DFT results

## rhombohedral GeN2Si (R3m, no. 160)
PBE+D3(BJ) results
volume per atom: 13.2 A^3/atom

## tetragonal BrCl2Cs3IRb (P4/mmm, no. 123)
DFT-PBEsol results
volume per atom: 45.5 A^3/atom